Computed values

Formula	Space group	System	Theory	Result	observed
lithium aluminum sulfate	P3, #143	-	r2SCAN	enthalpy of formation -1.89 eV per atom	-
LaLiO2	Cmcm, #63	-	r2SCAN	theoretical density 5.26 g/cm3; energy relative to competing phases 100 meV/atom; atomization energy per atom 5.74 eV per atom	-
MnHgCsCl5	Imma, #74	-	r²SCAN+rVV10	atomic volume 27.7 Å³ per atom	-
Cs5KO2F2	P1	-	HSE06	calculated E_g 2.41 eV	-
Ag2FeO4	Pnma	-	r2SCAN	maximum local moment m_max 1.33 μ_B; μ_0M 0.00 T; magnetic energy difference ΔE = E_other − E_FM (lowest-energy other order) -2 meV per magnetic atom	-
MnZnSe2	P-4m2, #115	-	r2SCAN	theoretical density 4.85 g/cm3; energy relative to competing phases 9 meV/atom; atomization energy per atom 3.33 eV per atom	Zn0.5Mn0.5Se (alloy, wurtzite, P63mc): density = 4.7869 g/cm³ (X-ray density, X-ray diffraction)
BaMgS2O8	P-3m1, #164	-	r2SCAN	magnetic moment 0.00 μB/atom	-
FeSbO3	R3m	-	r²SCAN+U	maximum spin polarization of the current over all directions 0.0 %; maximal altermagnetic spin-splitting energy 0.00 eV; average altermagnetic spin splitting 0.000 eV	-
MoTiBC	Cmcm, #63	-	PBE	modulus of rigidity 177 GPa; modulus of elasticity 435 GPa	-
MnBaCl4	Cmc21, #36	-	r²SCAN+U+rVV10 fit to orders, Monte Carlo	T_N from exchange constants fitted to spin-configuration energies 35 K	-
wurtzite mercury sulfide	-	-	r2SCAN	theoretical density 7.38 g/cm3; energy relative to competing phases 22 meV/atom; DOS(E_F) 0.00 per eV per atom	HgS (phase not stated): density = 7.73 g/cm³
Pd2IBr3	Cc, #9	-	r²SCAN with spin-orbit coupling	CBM Rashba splitting parameter calculated with r²SCAN 0.16 eV Å; proportion of conduction band edge spin polarization along one axis, r2SCAN meta-GGA 63 %; overall uniaxial spin fraction at the conduction band minimum in r²SCAN 63 %; valley splitting at the valence band maximum (r2SCAN) 0.000 meV	-
BeCoP	Pnma, #62	-	r2SCAN	calculated E_g 0.00 eV	-
MoCaSiN4	I-4, #82	-	PBE	theoretical density 3.38 g/cm3; energy relative to competing phases 84 meV/atom; atomization energy per atom 5.62 eV per atom	-
Al4IrBaSi2	P4/mmm, #123	without spin polarization	PBE	enthalpy of formation -0.54 eV per atom	-
CuIrMo2Ti4	P4/mmm, #123	-	r2SCAN	theoretical density 8.86 g/cm3; atomization energy per atom 5.53 eV per atom; DOS(E_F) 0.41 per eV per atom	-
vanadium monoxide	Cmcm, #63	-	r2SCAN	theoretical density 5.74 g/cm3; atomization energy per atom 5.97 eV per atom	VO (Fm-3m): density = 5.55 g/cm³ (298 K), cohesive energy = 1195 kJ/mol (heats of formation)
Sc2ZnS4	Fd-3m, #227	-	HSEsol	magnetic moment 0.00 μB/atom	-
Ni4TiSi	Pmn21, #31	-	r2SCAN	atomic volume 11.2 Å³ per atom	-
V2CrO7	C2, #5	-	r²SCAN+U	theoretical density 3.48 g/cm3	-
LiHCl2	Cm, #8	-	optB86b-vdW	atomic volume 19.4 Å³ per atom	-
Re3BC	P63mc, #186	-	r2SCAN	enthalpy of formation -0.17 eV per atom	-
Cu2BaSiP3	Ama2, #40	-	r2SCAN	atomic volume 19.4 Å³ per atom	-
CuGd2RbS4	Cmcm, #63	-	r²SCAN+rVV10	theoretical density 5.21 g/cm3; energy relative to competing phases -27 meV/atom; atomization energy per atom 5.14 eV per atom	-
Ga3NbZr4	I4/mcm, #140	-	PBE	enthalpy of formation -0.51 eV per atom	-
TiBaNa2O4	I-42m, #121	-	r2SCAN	enthalpy of formation -2.73 eV per atom	-
MnRbO2	Pnma, #62	-	r2SCAN	calculated E_g 0.00 eV	-
sodium metaborate	P21/c, #14	-	r²SCAN+rVV10	calculated E_g^dir 5.83 eV	-
WHgTe2	P-6m2, #187	-	r²SCAN+D4	enthalpy of formation -0.04 eV per atom	-
GaNi3Nb2	P63/mmc, #194	-	r2SCAN	maximum local moment m_max 0.55 μ_B; μ_0M 0.38 T; magnitude of the spin polarisation of the Fermi-level density of states 42 %; magnetic energy difference ΔE = E_other − E_FM (lowest-energy other order) 14 meV per magnetic atom	-
o-triiron boride	-	-	r2SCAN	maximum local moment m_max 2.67 μ_B; μ_0M 2.10 T; magnitude of the spin polarisation of the Fermi-level density of states 22 %; magnetic energy difference ΔE = E_other − E_FM (lowest-energy other order) 220 meV per magnetic atom	Fe3B (phase not stated): saturation magnetisation = 1.6 T (spontaneous magnetisation, approximate)
rock salt scandium arsenide	-	-	r2SCAN	theoretical density 4.85 g/cm3; energy relative to competing phases -408 meV/atom; atomization energy per atom 5.04 eV per atom; DOS(E_F) 0.11 per eV per atom	cohesive energy = 945 kJ/mol, or 4.9 eV per atom (heats of formation)